According to r2SCAN, Pt3CuZn4 (I4/mmm, No. 139) has a net magnetic moment μ of 0.00 μ_B/atom.

According to r2SCAN, Y3Mg2Cu3 (Cmcm, No. 63) (remark: the magnetic order is undecided) has a net magnetic moment μ of 0.06 μ_B/atom.

At the r2SCAN level, Fe6Ge2B (P-62m, No. 189) shows a net magnetic moment μ of 1.53 μ_B/atom.

At the r2SCAN level, Ni5GaAl2 (I4/mmm, No. 139) shows a net magnetic moment μ of 0.00 μ_B/atom.

According to r2SCAN, MnAl2 (P4/mmm) has a net magnetic moment μ of 0.00 μ_B/atom.

At the r2SCAN+rVV10 level, antiperovskite Y3InC shows a net magnetic moment μ of 0.00 μ_B/atom.

At the r2SCAN level, Mo9Se11 (P6_3/m, No. 176) shows a net magnetic moment μ of 0.00 μ_B/atom.

At the r2SCAN+rVV10 level, Y2Hf2O5Se2 (I4/mmm, No. 139) shows a net magnetic moment μ of 0.00 μ_B/atom.

At the r2SCAN+rVV10 level, PbZrO4 (P2/c, No. 13) shows a net magnetic moment μ of 0.00 μ_B/atom.

According to r2SCAN, YNiRuSi2 (I-4m2, No. 119) has a net magnetic moment μ of 0.00 μ_B/atom.

At the r2SCAN level, SrAu6 (I4/mmm, No. 139) shows a net magnetic moment μ of 0.00 μ_B/atom.

According to HSE06+D3, Bi(TeO3)I (P2_1/c, No. 14) has a net magnetic moment μ of 0.00 μ_B/atom.